First-principles data

monoclinic (P21/c) ZrO2 with Ti on 6.25% of the cation sites, stress-free, one quasi-random Zr30Ti2O64 cell
functional: r2SCAN+rVV10
density ρ: 5.766 g/cm3
effective IR-active phonon frequency: 342 1/cm

In-substituted wurtzite GaN (33.3% cation-site substitution), stress-free, one quasi-random Ga32In16N48 cell
functional: r2SCAN+rVV10
density ρ: 6.520 g/cm3
effective frequency of polar phonons polarized perpendicular to c: 517 1/cm
effective IR-active phonon frequency for E ∥ c: 494 1/cm

lanthanum and tantalum co-doped tetragonal-phase HfO2 (P42/nmc), at 6.25% and 6.25% of cation sites, respectively, stress-free, one quasi-random Hf28La2Ta2O64 cell
functional: r2SCAN+rVV10
remark: the tetragonal cell is distorted, and is tetragonal only on average
density ρ: 10.220 g/cm3
effective IR-active phonon frequency: 227 1/cm

vacancy-compensated Gd-doped ZrO2 (monoclinic, P21/c) with 12.5% Gd on cation sites and 3.12% vacancies on O sites, clamped to the polar phase's (111) plane at +2% biaxial strain, in its own lowest orientation, one quasi-random Zr28Gd4O62 cell
functional: r2SCAN+rVV10
density ρ: 6.195 g/cm3
effective IR-active phonon frequency: 327 1/cm

polar o-HfO2 with 3.12% of the cations replaced by Mg and 1.56% of the O sites left vacant as compensation, (001) film at -3% biaxial strain, one quasi-random Hf31MgO63 cell
functional: r2SCAN+rVV10
density ρ: 10.720 g/cm3
effective IR-active phonon frequency: 333 1/cm

monoclinic (P21/c) ZrO2 with Ca on 6.25% of the cation sites and W on 6.25% of the cation sites, stress-free, one quasi-random Zr28Ca2W2O64 cell
functional: r2SCAN+rVV10
density ρ: 5.968 g/cm3
effective IR-active phonon frequency: 337 1/cm

wurtzite Al0.75Sc0.25N with La on 8.33% of the cation sites, (0001) film at +2% biaxial strain, one quasi-random Al32Sc12La4N48 cell
functional: r2SCAN+rVV10
density ρ: 3.740 g/cm3
effective frequency of polar phonons polarized perpendicular to c: 533 1/cm
effective IR-active phonon frequency for E ∥ c: 420 1/cm

tetragonal (P42/nmc) HfO2 with uncompensated O vacancies on 6.25% of the O sites, stress-free, Hf32O60 cell
functional: r2SCAN+rVV10
remark: the tetragonal cell is distorted, and is tetragonal only on average
density ρ: 10.554 g/cm3
effective IR-active phonon frequency: 213 1/cm